First-principles data

According to r2SCAN meta-GGA, NaYP2O7 (P21) has an elastic constant (C11) of 108 GPa, an elastic constant (C12) of 31.4 GPa, an elastic constant (C13) of 31.8 GPa, an elastic constant (C22) of 57.9 GPa, an elastic constant (C23) of 2.3 GPa and an elastic constant (C33) of 78.7 GPa.